Compound & Space group & System & Theory & Remark & Result \\
\hline
tetragonal SrTiO₃ & - & point defect Re_Sr, 1 of 8 replaced & PBEsol+SOC & doubtful: the moment doesn't fit the electron count, so bands are partly filled on this k-mesh & net spin moment of the cell 2.449 μB; largest spin moment on one atom 1.687 μB; largest orbital moment on one atom, in size 0.663 μB \\
CuRhF6 & R-3 & neutral Rh-on-Cu antisite, 32-atom cell & GGA-PBEsol & - & net spin moment of the cell 6 μB; largest spin moment on one atom 0.775 μB \\
beta-V₂O₅ & - & point defect Ir_V (4-fold site), 1 of 8 replaced & rVV10 & - & net spin moment of the cell 2 μB; largest spin moment on one atom 0.742 μB \\
SrZnSbF & P4/nmm & neutral point defect Znᵢ, 32-atom simulation cell & r²SCAN & doubtful & net spin moment of the cell 0.222 μB; largest spin moment on one atom 0.057 μB \\
In3Al2P5 & Cm & neutral In vacancy (site 2 of 3), 30-atom cell & r²SCAN & - & net spin moment of the cell 3 μB; largest spin moment on one atom 0.443 μB \\
H₃Sn₂PCO₃Cl₂ & P-1 & point defect As_C, 1 of 4 replaced & r²SCAN & - & net spin moment of the cell 1 μB; largest spin moment on one atom 0.163 μB \\
MoZnInF₆ & P312 & neutral point defect V_F, 27-atom simulation cell & r²SCAN & - & net spin moment of the cell 10 μB; largest spin moment on one atom 2.169 μB \\
ScAlN2 & R3m & neutral Sc vacancy (site 1 of 2), 32-atom cell & GGA-PBEsol & - & net spin moment of the cell 1 μB; largest spin moment on one atom 0.564 μB \\
BaMnCO₃F₂ & P6₃/m & point defect Sr_Ba, 1 of 6 replaced & GGA-PBEsol & - & net spin moment of the cell 30 μB; largest spin moment on one atom 4.192 μB \\
AuCoO₂ & P6₃/mmc & point defect Ni_Co, 1 of 8 replaced & GGA-PBEsol & - & net spin moment of the cell 0.966 μB; largest spin moment on one atom 0.794 μB \\
W₂CrSe₄Te₂ & P3m1 & neutral point defect V_Se (site 3 of 4), 36-atom simulation cell & r²SCAN+rVV10 & doubtful: the moment doesn't fit the electron count, so bands are partly filled on this k-mesh & net spin moment of the cell 10.38 μB; largest spin moment on one atom 3.020 μB \\
Rb₂CrH₅ & P4/mmm & point defect Cd_Cr, 1 of 4 replaced & rev-vdW-DF2 & not the ground state & net spin moment of the cell 10 μB; largest spin moment on one atom 2.899 μB \\
Ga₄Al₃As₇ & C2 & neutral point defect V_Al (site 1 of 2), 28-atom simulation cell & HSE & doubtful & net spin moment of the cell 0.000 μB; largest spin moment on one atom 0.000 μB \\
H₃CuZnO₃Cl & P2₁/m & neutral point defect V_H (site 1 of 2), 36-atom simulation cell & GGA-PBEsol & - & net spin moment of the cell 3 μB; largest spin moment on one atom 0.607 μB \\
Ta2O5 & Pmmn & Mn substituting for Ta, 25% Mn & GGA-PBEsol & - & net spin moment of the cell 2 μB; largest spin moment on one atom 1.526 μB \\
cubic Mg₂Ge & - & vanadium substituting for magnesium, 1 of 32 replaced & r²SCAN & - & net spin moment of the cell 3 μB; largest spin moment on one atom 2.499 μB \\
SnS2 & R-3m & Ir substituting for Sn (site 1 of 2), 1 in 12 & r²SCAN+D3(BJ) & - & net spin moment of the cell 1 μB; largest spin moment on one atom 0.394 μB \\
Mg₂ZnSSe₂ & Cmc2₁ & point defect As_Se, 1 of 16 replaced & r²SCAN & - & net spin moment of the cell 1 μB; largest spin moment on one atom 0.362 μB \\
CsCr₅Se₈ & C2/m & neutral point defect Crᵢ, 28-atom simulation cell & optPBE-vdW & doubtful: the moment doesn't fit the electron count, so bands are partly filled on this k-mesh & net spin moment of the cell 35.82 μB; largest spin moment on one atom 3.595 μB \\
K₂ZrF₆ & C2/c & neutral point defect Kᵢ, 54-atom simulation cell & GGA-PBEsol & - & net spin moment of the cell 1 μB; largest spin moment on one atom 0.166 μB \\
SrTiP₂O₈ & C2/c & point defect Cl_O (site 4 of 4), 6.25% Cl-doped & r²SCAN+rVV10 & - & net spin moment of the cell 1 μB; largest spin moment on one atom 0.616 μB \\
MgVF6 & R-3 & S substituting for F, 1 in 24 & HSE & - & net spin moment of the cell 3 μB; largest spin moment on one atom 0.837 μB \\
La₂ScFeO₆ & P-1 & neutral point defect V_La, 30-atom simulation cell & PBEsol+U & not the ground state & net spin moment of the cell 12 μB; largest spin moment on one atom 4.112 μB \\
H₆AlO₄I & C2/c & point defect Sn_Al, 1 of 4 replaced & r²SCAN+D3(BJ) & - & net spin moment of the cell 1 μB; largest spin moment on one atom 0.237 μB \\
Hf₂TaPt₉ & P4/mmm & point defect Ti_Hf, 1 of 4 replaced & GGA-PBEsol & doubtful & net spin moment of the cell 0.545 μB \\
rhombohedral LaAlO₃ & R-3c & point defect Na_Al, 1 of 8 replaced & GGA-PBEsol & doubtful: the moment doesn't fit the electron count, so bands are partly filled on this k-mesh & net spin moment of the cell 1.866 μB; largest spin moment on one atom 0.103 μB \\
LiZrCoGe & F-43m & neutral Co vacancy, 32-atom cell & GGA-PBEsol & - & net spin moment of the cell 0.999 μB; largest spin moment on one atom 0.130 μB \\
In₂Te₅ & P1 & point defect C_In (site 2 of 2), 1 of 8 replaced & SOGGA & doubtful & net spin moment of the cell 0.338 μB; largest spin moment on one atom 0.039 μB \\
6H-BaRuO3 & P63/mmc & Ti substituting for Ru (site 2 of 2), 1 in 6 & r²SCAN & doubtful & net spin moment of the cell 4 μB \\
HP2-SiS₂ & - & point defect Co_Si (site 3 of 3), 1 of 12 replaced & r²SCAN+rVV10 & - & net spin moment of the cell 3 μB; largest spin moment on one atom 1.997 μB \\
FrCu₃S₂ & P-3m1 & neutral point defect Oᵢ, 36-atom simulation cell & r²SCAN+D3(BJ)-ATM & doubtful: the moment doesn't fit the electron count, so bands are partly filled on this k-mesh & net spin moment of the cell 1.882 μB; largest spin moment on one atom 0.436 μB \\
RbMg4P2As & P4/mmm & neutral Mg vacancy, 32-atom cell & DFT-LDA & doubtful & net spin moment of the cell 0.304 μB; largest spin moment on one atom 0.043 μB \\